RPBE//r²SCAN+rVV10 predicts that the reaction O-H* + Si2Cl6 → O-Si(SiCl3)Cl2* + HCl (first ligand exchange; SiCl3 = trichlorosilyl) on hydroxylated monoclinic HfO2(-111) with 2.3 terminal and 2.3 bridging OH/nm² (in-plane supercell area 1.31 nm²) (remark: r2SCAN+rVV10 missed its lab check on barriers; a higher saddle may lie on the way; the saddle may be that of another motion) has an Ea from an intermediate of 0.76 eV, a relative energy of the transition state (zero = separated reactants) of 0.75 eV, a reverse barrier relative to an intermediate state of 1.44 eV and an effective energy barrier including the desorption step (largest climb from any state to any later state) of 0.76 eV.